W₃Ge₂Si₄ (space group C2/m) was studied in DFT (LDA), where its density of states N(E) averaged over approximately E_F ± 0.2 eV equals 0.121 states/eV per atom.